DFT results

## B20 PtAl, neutral Al antisite on the Pt site (Al_Pt), 32-site supercell, μ_Al at the Al-rich limit
SCAN results
remark: doubtful: it includes the strain energy of another functional's geometry
formation energy E_f: -0.6 eV